Simulation summary

Crystal	Space group	Method	min ω_opt(Γ) (r2SCAN, < 0 if imaginary) [cm⁻¹]	Highest q = 0 phonon frequency from the analytic part of the r2SCAN dynamical matrix [cm⁻¹]	Lowest r2SCAN phonon frequency at zone-boundary points q = G/2 (negative if imaginary) [cm⁻¹]	Phonon ω_min (r2SCAN, negative if imaginary, else 0) [cm⁻¹]	Highest phonon frequency calculated with r2SCAN [cm⁻¹]
tetragonal Li2TiSiO5	P4/nmm	r2SCAN, harmonic	-28	1008	-92	-92	1054